{"compound": "amorphous In-Zn-O with In:Zn = 1:5", "system": "O atom (bonded to 4 Zn; 3.07 Å from the defect) at interstitial H (charge +1; as a hydroxyl; nearest metals Zn at 2.4 Å, Zn at 2.6 Å, Zn at 2.6 Å, Zn at 2.8 Å and Zn at 2.9 Å)", "method": "r²SCAN", "remark": "such values missed their lab check; a learned potential made the glass; includes a lasting rearrangement of the glass", "¹⁷O quadrupole coupling constant (C_Q) [MHz]": -1.60, "electric field gradient asymmetry parameter": 0.62}
{"compound": "glassy In2O3", "system": "O atom (bonded to 3 In; 2.70 Å from the defect) at interstitial H (charge -1; as H on metal; nearest metals In at 1.9 Å, In at 2.8 Å, In at 2.8 Å, In at 3.1 Å and In at 3.5 Å)", "method": "LAK on r2SCAN geometries", "remark": "such values missed their lab check; a learned potential made the glass; usually not the lowest form at this charge", "¹⁷O quadrupole coupling constant (C_Q) [MHz]": 5.22}
{"compound": "amorphous In-Zn oxide (In:Zn = 5:1)", "system": "O atom (bonded to 3 In and 1 Zn; 2.70 Å from the defect) at an O vacancy holding two H (charge +2; as one H on metal and a hydroxyl; the missing O was bonded to 3 In; nearest metals In at 2.0 Å, In at 2.3 Å, In at 2.7 Å, Zn at 2.8 Å and In at 3.5 Å)", "method": "HSE06 on r2SCAN geometries", "remark": "such values missed their lab check; a learned potential made the glass", "¹⁷O quadrupole coupling constant (C_Q) [MHz]": -1.09}
{"compound": "amorphous In-Ga-O with In:Ga = 1:2", "system": "O atom (bonded to 1 In and 2 Ga at 1.79 to 2.12 Å), quenched structure 7, no defects", "method": "r2SCAN with semicore states", "remark": "such values missed their lab check; a learned potential made the glass", "¹⁷O quadrupole coupling constant (C_Q) [MHz]": 5.00}
{"compound": "amorphous In-Zn-O with In:Zn = 1:2", "system": "O atom (neighbours Zn at 1.95 Å (which has 5 O), Zn at 1.95 Å (4 O), Zn at 2.01 Å (5 O), In at 2.11 Å (5 O); 3.52 Å from the defect) at an O vacancy holding one H (charge +1; as H on metal; the missing O was bonded to 1 In and 3 Zn; nearest metals Zn at 1.7 Å, Zn at 2.0 Å, Zn at 2.3 Å, In at 2.8 Å and In at 3.1 Å)", "method": "HSE06 on r2SCAN geometries", "remark": "such values missed their lab check; a learned potential made the glass; includes a lasting rearrangement of the glass", "¹⁷O quadrupole coupling constant (C_Q) [MHz]": -2.54, "electric field gradient asymmetry parameter": 0.81}
{"compound": "amorphous In-Ga oxide (In:Ga = 2:1)", "system": "O atom (bonded to 2 In and 1 Ga; 3.21 Å from the defect) at interstitial H (charge -1; as a hydroxyl; nearest metals Ga at 2.3 Å, In at 2.4 Å, In at 2.5 Å, In at 2.7 Å and In at 2.8 Å)", "method": "r²SCAN", "remark": "such values missed their lab check; a learned potential made the glass; it may ionize in a larger cell; metals trap two of the electrons, and in HSE06 such forms are almost never as stable as charge +1", "¹⁷O quadrupole coupling constant (C_Q) [MHz]": -3.52, "electric field gradient asymmetry parameter": 0.75}
{"compound": "amorphous Ga-Zn-O with Ga:Zn = 2:1", "system": "O atom (bonded to 3 Ga; 2.84 Å from the defect) at an O vacancy holding two H (charge 0; as two H on metals; the missing O was bonded to 3 Ga; nearest metals Ga at 1.8 Å, Ga at 2.1 Å, Ga at 2.2 Å, Zn at 3.4 Å and Ga at 3.5 Å)", "method": "r²SCAN", "remark": "such values missed their lab check; a learned potential made the glass", "¹⁷O quadrupole coupling constant (C_Q) [MHz]": 5.38, "electric field gradient asymmetry parameter": 0.82}
{"compound": "amorphous In-Zn-O with In:Zn = 1:1", "system": "O atom (bonded to 4 In at 2.18 to 2.25 Å), quenched structure 5, no defects", "method": "r2SCAN with semicore states", "remark": "such values missed their lab check; a learned potential made the glass", "¹⁷O quadrupole coupling constant (C_Q) [MHz]": -2.37}
{"compound": "amorphous Ga-Zn-O with Ga:Zn = 1:1", "system": "O atom (bonded to 2 Ga and 1 Zn; 3.72 Å from the defect) at an O vacancy with one H 2.4 Å away (charge -1; as H on metal; the missing O was bonded to 1 Ga and 2 Zn; the metals nearest to the vacant site are Ga at 1.4 Å, Zn at 1.6 Å, Zn at 1.7 Å, Ga at 3.3 Å and Ga at 3.4 Å)", "method": "LAK on r2SCAN geometries", "remark": "such values missed their lab check; a learned potential made the glass; metals trap two of the electrons", "¹⁷O quadrupole coupling constant (C_Q) [MHz]": 5.84}
{"compound": "amorphous Ga-Zn-O with Ga:Zn = 5:1", "system": "O atom (bonded to 3 Ga; 3.75 Å from the defect) at interstitial H (charge +1; as a hydroxyl; nearest metals Ga at 2.3 Å, Ga at 2.3 Å, Ga at 2.5 Å, Ga at 3.3 Å and Ga at 3.3 Å)", "method": "r²SCAN", "remark": "such values missed their lab check; a learned potential made the glass", "¹⁷O quadrupole coupling constant (C_Q) [MHz]": 4.56, "electric field gradient asymmetry parameter": 0.66}
{"compound": "amorphous InGaZnO_x (In/Ga/Zn molar ratio 2/1/3)", "system": "O atom (bonded to 2 In and 2 Ga at 1.85 to 2.50 Å), quenched structure 6, no defects", "method": "LAK on r2SCAN geometries", "remark": "such values missed their lab check; a learned potential made the glass; the sign means little, as η is near 1", "¹⁷O quadrupole coupling constant (C_Q) [MHz]": -3.29}
{"compound": "amorphous InGaZnO_x (In/Ga/Zn molar ratio 3/1/1)", "system": "O atom (bonded to 2 In, 1 Ga and 1 Zn at 1.89 to 2.28 Å), quenched structure 7, no defects", "method": "r2SCAN with semicore states", "remark": "such values missed their lab check; a learned potential made the glass", "¹⁷O quadrupole coupling constant (C_Q) [MHz]": 2.27}